Within r2SCAN+rVV10, the antipolar Pbca phase of Hf₀.₅Zr₀.₅O₂ with Er substituted on 6.25% of the cation sites and 1.56% of the O sites vacant for charge compensation (clamped to the polar phase's (001) plane at 0% biaxial strain, in its own lowest orientation, one quasi-random Hf15Zr15Er2O63 cell) (remark: not checked against measurements) is found to have a shortest edge of the pseudocubic cell of 5.054 Å, a middle edge of the pseudocubic cell of 5.079 Å and a longest edge of the pseudocubic cell of 5.261 Å.